- Ca4ZnO5 [C2/m]: r2SCAN meta-GGA bulk modulus K 124 GPa
- NaY2RuO6 [No. 14]: r2SCAN meta-GGA bulk modulus K 122 GPa
- Ti3MoNi [No. 160]: r2SCAN meta-GGA bulk modulus K 156 GPa
- Ba2PdGa7 [No. 99]: r2SCAN meta-GGA bulk modulus K 58 GPa
- Mg2W3O8 [P63mc]: r2SCAN+U bulk modulus K 185 GPa
- rock-salt HfN: DFT (PBEsol) bulk modulus K 286 GPa [measured: bulk modulus = 306 GPa (rock salt)]
- Ba2Ti6O13 [No. 12]: r2SCAN meta-GGA bulk modulus K 142 GPa
- YAlGeO5 [No. 55]: r2SCAN meta-GGA bulk modulus K 198 GPa
- BaAgO2 [No. 123]: r2SCAN meta-GGA bulk modulus K 96 GPa
- SrCa2Y6O12 [P-6]: r2SCAN meta-GGA bulk modulus K 121 GPa
- Mg3Au2In [No. 26]: r2SCAN meta-GGA bulk modulus K 62 GPa
- PrPtSn [P-62m]: r2SCAN meta-GGA bulk modulus K 107 GPa